cubic ScTiCo4 (F-43m, No. 216), on the lattice of ScHfCo4
functional: r²SCAN
remark: doubtful
net magnetization: 0.66 μ_B/atom

cubic Ba2IrZnO6 (Fm-3m, No. 225), +2% biaxial strain in the (001) plane, other dimensions held
functional: DFT-LDA
remark: not the ground state
net magnetization: 0.22 μ_B/atom

monoclinic RbFeS2 (C2/c, No. 15)
functional: HSE
net magnetization: 0.00 μ_B/atom

cubic Ca2ZrFeO6 (Fm-3m, No. 225)
functional: GGA-PBEsol
net magnetization: 0.20 μ_B/atom

orthorhombic SrCaMn4P4 (Cmmm, No. 65)
functional: DFT-LDA
net magnetization: 0.42 μ_B/atom

tetragonal Cs2MoOF5 (I4mm, No. 107)
functional: mBJ
net magnetization: 0.11 μ_B/atom

trigonal TiMoS3Te (P3m1, No. 156), at 4 GPa
functional: r²SCAN+D3(BJ)+SOC
net magnetization: 0.12 μ_B/atom

cubic Cu3Ni (Pm-3m, No. 221), on the lattice of Cu3Al
functional: GGA-PBEsol
net magnetization: 0.00 μ_B/atom